SrTiO3 (010) surface (P2_1/m, monoclinic), 5.8 Å film by hybrid DFT (HSE06) → surface energy 0.83 J/m2
NbNiGe (100) surface (Pnma, orthorhombic), 6.2 Å film by PET-MAD-S 1.6 (machine-learned potential) → surface energy 2.67 J/m2
In3Se2S2 (110) surface (C2/m, monoclinic), 7.4 Å film by DFT (LDA) → work function 5.17 eV
PtAg (P-3m1, trigonal) by N12 → density of states within about 0.2 eV of the Fermi level 0.662 states/eV per atom, mean Fermi velocity 5.447 10⁵ m/s
SnSi2N4 (P2_1/m, monoclinic) by DFT-PBEsol → density 4.442 g/cm³, mean distance to the nearest neighbour 1.772 Å, lattice constant a 7.966 Å, lattice constant b 3.057 Å, lattice constant c 8.106 Å, β of the conventional cell 119.0 °
Co5Pt2 (C2/m, monoclinic) by DFT-PBEsol → shortest distance between two atoms 2.507 Å
Ti2SnO6 (P-31m, trigonal) by DFT (r2SCAN) → hole mass (harmonic mean over directions) 1.366 m_e
PtNi2Sn4 (R-3m, rhombohedral) by DFT (r2SCAN) → density of states within about 0.4 eV of the Fermi level 0.340 states/eV per atom
ordered Ga0.25Al0.75As (P3m1, trigonal), neutral gallium-on-arsenic antisite (site 7 of 8), 64-atom cell by DFT-PBEsol (remark: doubtful) → net spin moment of the cell 0.118 μB, largest spin moment on one atom 0.016 μB
Sc6Ru5Ge (Immm), (001) surface, 6.7 Å film by DFT (r2SCAN) → mean distance to the nearest neighbour 2.723 Å, distance between the film's outermost nuclei 4.694 Å, shortest distance between two atoms 2.666 Å
Cu7GaSi2 (I4/mmm), (100) surface, 4.0 Å film by DFT (r2SCAN) (remark: doubtful: the cells may differ in a second way, such as a distortion that only some of them made, so their differences needn't come from the stated change) → surface energy 1.06 J/m2
ordered Cs1.5Na0.5AuAs (Pm, monoclinic) by hybrid DFT (HSE06) → density 5.616 g/cm³, mean distance to the nearest neighbour 2.982 Å, lattice constant a 6.477 Å, lattice constant b 6.532 Å, lattice constant c 6.986 Å, β of the conventional cell 105.0 °
Ti3SiN2 (P63/mmc), Sn substituting for Si, 1 in 8 by DFT (LDA) (remark: doubtful: it includes the strain energy of another functional's geometry) → substitution energy 0.97 eV
Pd6Sb2P (10-10) surface (P-62m, hexagonal), 12.0 Å film by optB88-vdW → work function 4.83 eV
Sc12GaAl3 (P4/mmm), neutral Sc vacancy (site 4 of 5), 32-atom cell by DFT (LDA) → density of states within about 0.4 eV of the Fermi level 1.289 states/eV per atom
CaLa2Te3 (P-3m1), (10-10) surface, 15.5 Å film by hybrid DFT (HSE06) → work function 3.23 eV
Co2ZnGe (P4/mmm, tetragonal), palladium dopant on a cobalt site, 1 in 16 by DFT-PBEsol → substitution energy -0.07 eV
NbCr7 (C2/m, monoclinic) by HSEsol → density of states within about 0.4 eV of the Fermi level 0.421 states/eV per atom
HfSeHBr (R3m), sheet, 3 layers by DFT (LDA) (remark: doubtful) → electron affinity 6.22 eV
VCr8 (100) surface (I4/mmm, tetragonal), 12.7 Å film by r2SCAN+rVV10 (remark: doubtful: it includes the strain energy of another functional's geometry) → surface energy 4.44 J/m2
Eu5Pd2 (001) surface (C2/c, monoclinic), 11.4 Å film by DFT-PBEsol → net moment 5.12 μB/atom
La2GaTe (11-20) surface (R-3m, rhombohedral), 10.8 Å film by hybrid DFT (HSE06) → density of states within about 0.2 eV of the Fermi level 0.436 states/eV per atom
SrMgPdSi2 (I-4m2, tetragonal), cobalt dopant on a palladium site, 1 in 5 by HSEsol → density of states within about 0.4 eV of the Fermi level 0.267 states/eV per atom, spin polarisation near the Fermi level -8.38 %, net spin moment of the cell 2.088 μB, largest spin moment on one atom 2.129 μB
ordered In0.25Ga0.75Te0.25Se0.75 (P1, triclinic), zinc dopant on a gallium site (next to 1 Ga, 2 Se and 1 Te), 1 in 12 by r2SCAN+D3(BJ) → calculated widest gap near the Fermi level 0.833 eV, calculated gap between filled and empty levels 0.000 eV